DFT results

crystal & method & remark & result \\
\hline
CoF on the Si-terminated (111) surface of CoSi2 & rev-vdW-DF2 & some starts fell apart, so it may be short-lived & net Bader charge on the adsorbate -0.26 e; work function change on adsorption (one adsorbate per 1.12 nm²) 0.57 eV; highest harmonic wavenumber of the adsorbate 605 cm-1 \\
Al(CH3)3Cl adsorbed on Cu(111) & rev-vdW-DF2 & - & net Bader charge on the adsorbate -0.57 e; work function change on adsorption (one adsorbate per 0.9 nm²) 0.25 eV; highest harmonic wavenumber of the adsorbate 3007 cm-1 \\